DFT results

Q: What does r²SCAN give for a neutral Ga vacancy (site 2 of 3) in ordered Ga0.5Al0.5As (Cm) (simulation box of 36 atoms)?
A: The total magnetic moment per cell is 1.07 μB and the maximum atom-resolved spin moment is 0.194 μB.

Q: What does PBEsol give for a neutral Sc vacancy in ordered Sc0.5Al0.5N (R-3m) (simulation box of 28 atoms) (remark: doubtful: the moment doesn't fit the electron count, so bands are partly filled on this k-mesh)?
A: The total magnetic moment per cell is 0.533 μB and the maximum atom-resolved spin moment is 0.068 μB.

Task: estimate the LDA result for a neutral N vacancy (site 1 of 2) in phenacite-type Ge3N4 (simulation box of 28 atoms) (remark: doubtful).
Answer: total magnetic moment per cell 0.481 μB and maximum atom-resolved spin moment 0.129 μB

Q: What does PBE give for a neutral N vacancy (site 7 of 8) in GeN4Si2 (Pm) (simulation box of 28 atoms) (remark: doubtful)?
A: The total magnetic moment per cell is 0.500 μB and the maximum atom-resolved spin moment is 0.059 μB.

Task: estimate the r²SCAN result for neutral interstitial Ti in BaO3Ti (Cmm2) (biaxially strained by +2.4% in the (110) plane, cell of 30 atoms) (remark: doubtful: the moment doesn't fit the electron count, so bands are partly filled on this k-mesh).
Answer: total magnetic moment per cell 2.444 μB and maximum atom-resolved spin moment 0.917 μB

Task: estimate the LDA result for a neutral Ge vacancy (site 2 of 2) in Ge2SiN4 (Cc) (28-atom cell).
Answer: total magnetic moment per cell 4 μB and maximum atom-resolved spin moment 0.760 μB

Task: estimate the HSE06 result for Si replacing Ga in zinc blende GaP (dopant: Si, 25%) (remark: doubtful).
Answer: total magnetic moment per cell 0.114 μB and maximum atom-resolved spin moment 0.020 μB

Q: What does PBEsol give for a neutral Al vacancy in AlCu2GaO4 (P-3m1) (32-atom cell)?
A: The total magnetic moment per cell is 3 μB and the maximum atom-resolved spin moment is 0.236 μB.

Q: What does LDA give for a neutral Te vacancy (site 3 of 6) in ScSb3Te6 (Cm) (30-atom cell)?
A: The total magnetic moment per cell is 0.000 μB and the maximum atom-resolved spin moment is 0.000 μB.

Task: estimate the PBE result for N replacing O (site 2 of 3) in ordered Ge0.25Si0.75O2 (C2/m) (dopant: N, 4.17%).
Answer: total magnetic moment per cell 1 μB and maximum atom-resolved spin moment 0.571 μB

Q: What does PBEsol give for neutral interstitial N in Al3NO3 (R-3m) (simulation box of 28 atoms)?
A: The total magnetic moment per cell is 1 μB and the maximum atom-resolved spin moment is 0.307 μB.

Task: estimate the rVV10 result for a neutral O vacancy (site 2 of 3) in CrO3 (Ama2) (simulation box of 32 atoms).
Answer: total magnetic moment per cell 2 μB and maximum atom-resolved spin moment 0.678 μB